First-principles data

When the etch step COF2(g) → COF (on 1 P) + F (on 1 Ga) (COF2 breaking its C-F bond) on bare GaP(110) (1.25 nm² cell) is calculated with HSE06-D3(BJ)//r2SCAN+rVV10 (remark: not checked against measurements; the adsorbed state is a chemically bound adduct; the path starts from an adduct), the reactant adsorption energy before reaction (negative means binding) is -0.60 eV.